Computed values

(101) face of alpha-cristobalite (SiO2) bearing 4.9 silicon-bonded CH3 groups per square nanometer, surface Si atom (bonded to 3 O, and to C of the adsorbate; 2.3 Å below the adsorbate-free surface's top heavy atom) beside reacted CO (turned into C2H3O (with CH3 from the slab, on Si)), coverage = 0.61/nm2 by r²SCAN+rVV10 (remark: other products may be lower) -> minimum bond distance r_min(Si–O) 1.60 angstrom, d_max(Si–O) 1.62 angstrom, bond length between surface Si and adsorbate C 1.91 angstrom
polar orthorhombic (Pca21) ZrO2 with Ce on 6.25% of the cation sites, with the dopants filling adjacent cation planes in turn, normal to the polar phase's b axis, stress-free, Zr30Ce2O64 cell, uniform polarization reversal with the polar and spacer layers swapping roles by r²SCAN+rVV10 -> saddle-point volume per cation site 34.43 Å^3, theoretical band-gap energy (at the transition state) 2.63 eV